First-principles data

We ran r2SCAN + harmonic transition-state theory on oxygen interstitial migration in V2N (P-31m, No. 162) (direction of maximum diffusivity, which lies in the (001) plane) (remark: not checked against measurements; one saddle of the network is mostly a move of host atoms, with an assumed prefactor) and found that its log₁₀[D(100 °C)/(m² s⁻¹)] is -27.4, its log₁₀[D(400 °C)/(m² s⁻¹)] is -18.2, its log₁₀[D(800 °C)/(m² s⁻¹)] is -14.0, its diffusion activation energy Q (from the slope of the Arrhenius plot at 400 °C) is 1.51 eV and its common logarithm of the diffusion frequency factor D₀ in m²/s at 400 °C is -6.9.
We ran RPBE + harmonic transition-state theory on rescaled r2SCAN geometries and vibrations on fluorine interstitial migration in ZrSi2 (Cmcm, No. 63) (slowest axis ∥ [010]) (remark: not checked against measurements; most of the impurity would be trapped at vacancies, so a measured diffusivity would be lower) and found that its log₁₀[D(100 °C)/(m² s⁻¹)] is -23.1, its log₁₀[D(400 °C)/(m² s⁻¹)] is -15.3, its log₁₀[D(800 °C)/(m² s⁻¹)] is -11.8, its diffusion activation energy Q (from the slope of the Arrhenius plot at 400 °C) is 1.29 eV and its common logarithm of the diffusion frequency factor D₀ in m²/s at 400 °C is -5.7.
We ran r2SCAN + harmonic transition-state theory on P migration by the interstitial mechanism in Ti2AlC (P63/mmc) (in the slowest direction, along [001]) (remark: not checked against measurements; most of the impurity would be trapped at vacancies, so a measured diffusivity would be lower) and found that its log₁₀[D(100 °C)/(m² s⁻¹)] is -82.2, its log₁₀[D(400 °C)/(m² s⁻¹)] is -48.2, its log₁₀[D(800 °C)/(m² s⁻¹)] is -32.4, its diffusion activation energy Q (from the slope of the Arrhenius plot at 400 °C) is 5.66 eV and its common logarithm of the diffusion frequency factor D₀ in m²/s at 400 °C is -5.8.
We ran r2SCAN + harmonic transition-state theory on helium interstitial migration in Ta2N (P-31m, No. 162) (direction of maximum diffusivity, which lies in the (001) plane) (remark: not checked against measurements; most of the impurity would be trapped at vacancies, so a measured diffusivity would be lower; reaching this path from the most stable site may cost more) and found that its log₁₀[D(100 °C)/(m² s⁻¹)] is -10.2, its log₁₀[D(400 °C)/(m² s⁻¹)] is -8.5, its log₁₀[D(800 °C)/(m² s⁻¹)] is -7.9, its diffusion activation energy Q (from the slope of the Arrhenius plot at 400 °C) is 0.25 eV and its common logarithm of the diffusion frequency factor D₀ in m²/s at 400 °C is -6.7.